With PBE0@PBE, we obtain for rhombohedral Li₂NbBiO₆ in R3̄ (+1.5% uniaxial strain parallel to [0001]) a calculated smallest direct gap of 3.927 eV.
Calculations on SnGeSi2O8 in Imm2 (+0.5% uniaxial strain along [010]) with DFT (r2SCAN) yield a mean electron effective mass of 0.33 electron masses.